Task: estimate the ωB97M-V/SMD//B3LYP-D4 result for the first activated complex in the rupture of the Si–N bond of Si(NHSiH3)2(OH)–NHSiH3 (a cluster mimicking silicon nitride) by H2PO4⁻ in aqueous medium (3 further explicit waters, etchant at 1 mol/L, associative path; at this point: Si-O forms and H transfer).
Answer: Si(central)–N(leaving) Wiberg index 0.77, IAO partial charge of the central Si 1.74 e, q_IAO(leaving N) -1.17 e and bond order (Wiberg) of the nascent Si–O bond 0.37

Task: estimate the ωB97M-V/SMD//B3LYP-D4 result for the second intermediate in the aqueous cleavage of the Si-N bond of Si(NH2)3-N(CH3)2 (a cluster model of SiCN) by acid hydrolysis with H3O⁺ (3 further explicit waters, etchant at 1 mol/L, associative path; at this point: adduct).
Answer: Si(central)–N(leaving) Wiberg index 0.43, IAO partial charge of the central Si 1.72 e, q_IAO(leaving N) -0.47 e and Wiberg bond order (WBO) of the new silicon–oxygen bond 0.71